Simulation summary

With r2SCAN, we obtain for Rb2Al2BiAsH2 [Pm, no. 6] a computed band gap of 1.6 eV.
Calculations on BaAu2 [P6/mmm, no. 191] with HSE06 yield a computed band gap of 0.0 eV.
With AM05, we obtain for MgPtSn [F-43m] a computed band gap of 0.0 eV.
Calculations on Cu2CdSiSe4 [Ama2, no. 40] with LDA yield a computed band gap of 0.0 eV.
Calculations on ordered ZrGa0.75Al0.25 [Pmm2, no. 25] with HSE06 yield a computed band gap of 0.0 eV.
Calculations on MAX-phase Ti2GaN (uniaxial strain ε = +0.8% along [1-100]) with HISS+SOC yield a computed band gap of 0.0 eV.
With MS0, we obtain for Mg6SnO8 [Fm-3m] (-1.5% biaxial strain in the (001) plane) a computed band gap of 4.5 eV.
Calculations on Nb5Si3 [I4/mcm] with PBEsol yield a computed band gap of 0.0 eV. In the lab, it shows a band gap of 0 eV (metallic, no gap).
Calculations on Pb5Se3Te2 [C2/m] (at 1.5 GPa) with B1WC yield a computed band gap of 1.0 eV.
With PBEsol, we obtain for GaIn3N2Sb2 [Pm, no. 6] (uniaxial strain ε = +2.4% along [001]) a computed band gap of 0.0 eV.
With HSE12, we obtain for NiBr3 [R-3c, no. 167] a computed band gap of 0.0 eV.
Calculations on HfTaV2C4 [C2/m, no. 12] (uniaxial strain ε = +1.5% along [100]) with BEEF-vdW yield a computed band gap of 0.0 eV.
With HISS, we obtain for Ti2Nb2CrN5 [R-3m, no. 166] (ordered, space group R-3m, 14% unlike pairs) a computed band gap of 0.0 eV.
Calculations on MgCN2 [I-42d, no. 122] with HSE06@PBE yield a computed band gap of 5.4 eV.
With HSE06+D3(BJ), we obtain for CuSnBi [R-3m, no. 166] (with the lattice vectors of NiSnBi) a computed band gap of 0.0 eV.
Calculations on MgCr2TaO6 [R3] (on the lattice of MgV2TaO6) with HSE06 yield a computed band gap of 0.0 eV.